Computed values

Compound	Symmetry	Case	Method	Remark	Result	expt.
NbRuO$_{4}$	R-3m	neutral Nb-on-Ru antisite, 24-atom supercell, elemental reference states	DFT-r2SCAN	-	defect formation energy -4.95 eV	-
RhCuF$_{6}$	P-31c	neutral Cu self-interstitial, supercell of 48 atoms	DFT-r2SCAN	-	maximum host-atom displacement 0.208 Å	-
NiHfY	P4/nmm	neutral vacant Ni site, 24-atom supercell, elemental reference states	DFT-HSE06	doubtful: it includes the strain energy of another functional's geometry	defect formation energy 2.12 eV	-
InNi$_{3}$	I4/mmm	-	DFT-r2SCAN	-	average Fermi velocity 1.906 10⁵ m/s	-
Mo$_{2}$HfN$_{3}$ (10-10)	P6$_{3}$22	8.7 Å thin film	DFT-PBEsol	doubtful: the differences between the cells may be largely numerical noise or rounding	E$_{vac}$ − E$_{F}$ 3.47 eV	-
AlCo$_{2}$Si$_{2}$ (10-10)	P-3m1	10.1 Å thin film	DFT-PBEsol	-	E$_{surf}$ 2.57 J m⁻²	-
AlCoTi	P-62m	-	DFT-PBEsol	without LO-TO splitting	highest phonon wavenumber at q = 0 (without LO–TO splitting) 389 cm^-1	-
AlGa$_{4}$Cu	I4/mcm	-	PET-OMAD-S (machine-learned potential)	-	bulk modulus B$_{0}$ 74 GPa	-
Zn$_{2}$ZrMg (110)	Fm-3m	11.5 Å thin film	r2SCAN+D3(BJ)	-	E$_{surf}$ 1.57 J m⁻²	-
orthorhombic LaGaO3	Pnma	-	DFT-HSE06	-	calculated maximum bandgap in the neighbourhood of the Fermi energy 5.454 eV; calculated energy gap between occupied and unoccupied states 5.454 eV	band gap = 4.4 eV (orthorhombic perovskite)
Co$_{2}$FeCr	I-4m2	neutral Cr-on-Fe antisite, supercell of 32 atoms	DFT-PBEsol	doubtful	avg. 1NN radial relaxation around the defect (+ outward, − inward) 0.006 Å; maximum host-atom displacement 0.039 Å	-
Li2CaBr4	C2/m	(110) surface, 8.1 Å film	HISS	-	CBM depth below vacuum 2.14 eV	-
CoIrLaO$_{6}$	P312	-	r2SCAN+rVV10	-	mean density of states in a window of roughly ±0.2 eV centred on E$_{F}$ 0.152 states/eV per atom; spin polarization near the Fermi level 0.27 %; maximum atom-resolved spin moment 1.140 μB	-
Ni$_{4}$Pd$_{4}$Pt	I4/mmm	substitutional Fe impurity at the Ni site, 1 of 12 replaced	DFT-r2SCAN	-	substitution energy -0.76 eV	-
Y6In2N	Fm-3m	Tl substituting for In, 1 in 8	optB88-vdW	doubtful	mean density of states in a window of roughly ±0.4 eV centred on E$_{F}$ 0.738 states/eV per atom	-
Ta$_{2}$NiSe$_{6}$	-	2D form	HISS	-	mean density of states in a window of roughly ±0.4 eV centred on E$_{F}$ 0.095 states/eV per atom	-